With DFT (r2SCAN), we obtain for hexagonal Hf$_{3}$Zr$_{3}$PtBi$_{2}$ (P$\bar{6}$2m, hexagonal) a Hf quadrupolar asymmetry parameter η$_{Q}$ of 0.87.

Calculations on orthorhombic La$_{2}$Pt$_{2}$Ge (Immm, orthorhombic) with DFT (r2SCAN) yield a La quadrupolar asymmetry parameter η$_{Q}$ of 0.26, a principal EFG component V$_{zz}$ at the Pt site of 45.3 ×10²¹ V/m² and a Pt quadrupolar asymmetry parameter η$_{Q}$ of 0.17.

Calculations on monoclinic ZrPd$_{2}$Pt$_{8}$ (C2/m, monoclinic) with DFT (r2SCAN) yield a Pd quadrupolar asymmetry parameter η$_{Q}$ of 0.15.

Calculations on monoclinic RhPd$_{2}$Pt$_{8}$ (C2/m, monoclinic) with DFT (r2SCAN) yield a Pd quadrupolar asymmetry parameter η$_{Q}$ of 0.19.

With DFT (r2SCAN), we obtain for VNiRhPt (I-4m2) a V quadrupolar asymmetry parameter η$_{Q}$ of 0.15.

With DFT (r2SCAN), we obtain for Y3Ir2Si (Pnma) a Si quadrupolar asymmetry parameter η$_{Q}$ of 0.17.

Calculations on Ca8GaAl2 (C2/m) with DFT (r2SCAN) yield a Ga quadrupolar asymmetry parameter η$_{Q}$ of 0.08.

Calculations on orthorhombic CaLaIrCu (Amm2, orthorhombic) with DFT (r2SCAN) yield a La quadrupolar asymmetry parameter η$_{Q}$ of 0.90.

Calculations on Ta2NbPt8 (C2/m) with DFT (r2SCAN) yield a Ta quadrupolar asymmetry parameter η$_{Q}$ of 0.26.

With DFT (r2SCAN), we obtain for monoclinic V$_{2}$IrPt$_{8}$ (C2/m, monoclinic) a V quadrupolar asymmetry parameter η$_{Q}$ of 0.32, a principal EFG component V$_{zz}$ at the Ir site of 3.44 ×10²¹ V/m² and an Ir quadrupolar asymmetry parameter η$_{Q}$ of 0.14.

Calculations on Rh4PtZn2Ga (P4/mmm) with DFT (r2SCAN) yield a Rh quadrupolar asymmetry parameter η$_{Q}$ of 0.05, a principal EFG component V$_{zz}$ at the Pt site of 0.28 ×10²¹ V/m² and a Pt quadrupolar asymmetry parameter η$_{Q}$ of 0.00.

With DFT (r2SCAN), we obtain for orthorhombic MnNiAu (Cmcm, orthorhombic) a Mn quadrupolar asymmetry parameter η$_{Q}$ of 0.69.

With DFT (r2SCAN), we obtain for La2Ir2In (P4/mbm) a La quadrupolar asymmetry parameter η$_{Q}$ of 0.34, a principal EFG component V$_{zz}$ at the Ir site of 19.0 ×10²¹ V/m² and an Ir quadrupolar asymmetry parameter η$_{Q}$ of 0.51.

With r²SCAN+rVV10, we obtain for monoclinic Tl$_{2}$Hg$_{2}$PdCl$_{8}$ (C2/m, monoclinic) a Tl quadrupolar asymmetry parameter η$_{Q}$ of 0.13, a principal EFG component V$_{zz}$ at the Hg site of -50.9 ×10²¹ V/m², a Hg quadrupolar asymmetry parameter η$_{Q}$ of 0.29, an abs(C$_{Q}$) for Hg of 477 MHz and a highest pure quadrupole resonance frequency of mercury of 242 MHz.

Calculations on Ba3Zn4Si2 (C2/m) with DFT (r2SCAN) yield a Si quadrupolar asymmetry parameter η$_{Q}$ of 0.42.

With DFT (r2SCAN), we obtain for tetragonal BaAuInGe$_{2}$ (I4mm, tetragonal) a Ge quadrupolar asymmetry parameter η$_{Q}$ of 0.10.

With DFT (r2SCAN), we obtain for orthorhombic La$_{2}$FeIrSi$_{4}$ (Amm2, orthorhombic) a Fe quadrupolar asymmetry parameter η$_{Q}$ of 0.36, a principal EFG component V$_{zz}$ at the Ir site of 1.84 ×10²¹ V/m², an Ir quadrupolar asymmetry parameter η$_{Q}$ of 0.71, an abs(C$_{Q}$) for Ir of 36.4 MHz and a highest pure quadrupole resonance frequency of iridium of 19.6 MHz.

Calculations on monoclinic Co$_{2}$Ni$_{5}$Pt$_{2}$ (C2/m, monoclinic) with DFT (r2SCAN) yield a Co quadrupolar asymmetry parameter η$_{Q}$ of 0.47, a principal EFG component V$_{zz}$ at the Pt site of 4.42 ×10²¹ V/m² and a Pt quadrupolar asymmetry parameter η$_{Q}$ of 0.33.

Calculations on CaTiIrO6 (P-31c) with DFT (r2SCAN) yield an O quadrupolar asymmetry parameter η$_{Q}$ of 0.17.

Calculations on orthorhombic ZrTaIr$_{2}$ (Amm2, orthorhombic) with DFT (r2SCAN) yield a Ta quadrupolar asymmetry parameter η$_{Q}$ of 0.18.

With DFT (r2SCAN), we obtain for Sr2CaAl (P4mm) a Ca quadrupolar asymmetry parameter η$_{Q}$ of 0.00 and an Al quadrupolar asymmetry parameter η$_{Q}$ of 0.00.

With r²SCAN+rVV10, we obtain for hexagonal BaMnSe$_{3}$ (P6$_{3}$/mmc, hexagonal) a Mn quadrupolar asymmetry parameter η$_{Q}$ of 0.02.

With DFT (r2SCAN), we obtain for monoclinic Bi$_{2}$PdIrO$_{8}$ (P2/m, monoclinic) a Bi quadrupolar asymmetry parameter η$_{Q}$ of 0.16, a principal EFG component V$_{zz}$ at the Ir site of 10.7 ×10²¹ V/m² and an Ir quadrupolar asymmetry parameter η$_{Q}$ of 0.41.

Calculations on orthorhombic Sr$_{2}$RhAuIn$_{4}$ (Amm2, orthorhombic) with DFT (r2SCAN) yield a Rh quadrupolar asymmetry parameter η$_{Q}$ of 0.29, a principal EFG component V$_{zz}$ at the Au site of 12.5 ×10²¹ V/m², an Au quadrupolar asymmetry parameter η$_{Q}$ of 0.58, an abs(C$_{Q}$) for Au of 165 MHz and a highest pure quadrupole resonance frequency of gold of 86.9 MHz.

Calculations on tetragonal ZrCo$_{2}$Pt (P4/mmm, tetragonal) with DFT (r2SCAN) yield a Co quadrupolar asymmetry parameter η$_{Q}$ of 0.27.

Calculations on tetragonal La$_{2}$Pt$_{6}$GaB (I4mm, tetragonal) with DFT (r2SCAN) yield a La quadrupolar asymmetry parameter η$_{Q}$ of 0.08.

With r²SCAN+rVV10, we obtain for monoclinic PdPtTe$_{4}$ (P2/m, monoclinic) a Pd quadrupolar asymmetry parameter η$_{Q}$ of 0.17, a principal EFG component V$_{zz}$ at the Pt site of 6.87 ×10²¹ V/m² and a Pt quadrupolar asymmetry parameter η$_{Q}$ of 0.00.

Calculations on cubic Sr$_{3}$LaAu$_{4}$ (Im$\bar{3}$m, cubic) with DFT (r2SCAN) yield an Au quadrupolar asymmetry parameter η$_{Q}$ of 0.00, an abs(C$_{Q}$) for Au of 37.3 MHz and a highest pure quadrupole resonance frequency of gold of 18.6 MHz.

With DFT (r2SCAN), we obtain for orthorhombic MnNiPdPt (Pmmm, orthorhombic) a Pd quadrupolar asymmetry parameter η$_{Q}$ of 0.25.

Calculations on Fe4CoIr (C2/m) with DFT (r2SCAN) yield a Co quadrupolar asymmetry parameter η$_{Q}$ of 0.65, a principal EFG component V$_{zz}$ at the Ir site of -1.63 ×10²¹ V/m² and an Ir quadrupolar asymmetry parameter η$_{Q}$ of 0.73.

With DFT (r2SCAN), we obtain for W2IrB2 (Immm) a B quadrupolar asymmetry parameter η$_{Q}$ of 0.17.

Calculations on trigonal AgPtIrO$_{6}$ (P$\bar{3}$1c, trigonal) with DFT (r2SCAN) yield an Ag quadrupolar asymmetry parameter η$_{Q}$ of 0.42, a principal EFG component V$_{zz}$ at the Ir site of 8.22 ×10²¹ V/m², an Ir quadrupolar asymmetry parameter η$_{Q}$ of 0.14, an abs(C$_{Q}$) for Ir of 162 MHz and a highest pure quadrupole resonance frequency of iridium of 81.4 MHz.